DFT results

1. SrAl2HfO6 (Imm2), +1.6% biaxial strain in the (001) plane: DFT-PBE volume 10.8 Å³/atom
2. Pb<sub>2</sub>BiNbO<sub>6</sub> (No. 25): DFT-PBEsol enthalpy of formation -1.71 eV/atom
3. BiFe<sub>2</sub>SbO<sub>6</sub> (No. 8): DFT-r2SCAN largest local spin magnetic moment μ<sub>spin</sub> 4.081 μ_B
4. luzonite-type In<sub>0.75</sub>Ga<sub>0.25</sub>As (No. 215), -4.5% [110] uniaxial strain, lateral dimensions fixed: DFT (LDA) mean nearest-neighbor separation 2.474 Å, shortest bond length from Ga to its first coordination sphere 2.412 Å, d<sub>max</sub> from Ga to its first coordination shell 2.436 Å
5. In5Ga2Sb7 (R3m): DFT-PBEsol (remark: doubtful) density of states within about 0.4 eV of the Fermi energy 0.053 states/eV per atom
6. ScPb<sub>2</sub>TaSe<sub>6</sub> (No. 225): DFT-PBEsol lowest optical phonon frequency at Γ (imaginary shown as negative) -124.9 1/cm
7. TaSbSe<sub>5</sub> (No. 107): revTPSS density of states within about 0.2 eV of the Fermi energy 0.449 states/eV per atom
8. TaNbC2 (P-6m2), +2.4% biaxial strain in the (10-10) plane: DFT-PBE c-axis lattice parameter 10.98 Å, theoretical density 10.43 g/cm3, mean nearest-neighbor separation 2.231 Å, shortest bond length from Ta to its first coordination sphere 2.195 Å, d<sub>max</sub> from Ta to its first coordination shell 2.356 Å, relative change in the (10-10) interplanar spacing -1.422 %
9. L12 Ni<sub>3</sub>Ge: PBE+D2 ⟨v<sub>F</sub>⟩ 1.634 10⁵ m/s
10. Co<sub>2</sub>CuAl (No. 156): DFT-PBE magnetization M 0.75 μB per atom
11. ordered Ge<sub>0.5</sub>Si<sub>0.5</sub>O<sub>2</sub> (No. 65), biaxially strained by +3% in the (001) plane, cell otherwise fixed: GW (G0W0@PBEsol) calculated electronic band gap 4.78 eV
12. Li<sub>2</sub>MnTa<sub>3</sub>O<sub>8</sub> (No. 160), uniaxial [0001] strain of +3%: DFT-PBEsol average lateral strain -0.685 %